Calculated properties

YScSe2O6F2 [Pm]
functional: HSE
ΔE_mix vs. P21/m YSeO3F and P21/m ScSeO3F: 21.23 meV atom⁻¹